DFT results

formula	space group	functional	electron density of states mass [m_e]	effective density of conduction states at 300 K [per cm³]	distance to the next conduction band [eV]	hole mass [m_e]	hole density of states mass [m_e]	effective density of valence states at 300 K [per cm³]
ZnH2SBr2	Cmc21	r²SCAN+rVV10	0.62	1.2e+19	1.39	1.8	6.1	3.7e+20
AgY2P2O	C2/m	r²SCAN	0.55	1e+19	0.87	0.40	0.96	2.4e+19